crystal, theory, remark, barrier height from the separately adsorbed reactants [eV]
reaction Rh(CH2CHCH2)3* + H* → Rh(CH2CHCH2)2* + CH3CHCH2* on the Rh(111) surface, r2SCAN+rVV10//rev-vdW-DF2, "the same calculation in rev-vdW-DF2 missed its lab check; the barrier may be far too high, as the path may not begin at the reactant's lowest pose; only an estimate, as no saddle converged; the slab's lower magnetic state isn't used", 1.03